HSE06 hybrid DFT predicts that AgMgSn in I4mm (remark: doubtful: it relaxed to a cell whose proportions differ from the given one's by over 8%) has a volume of 21.6 Å³/atom.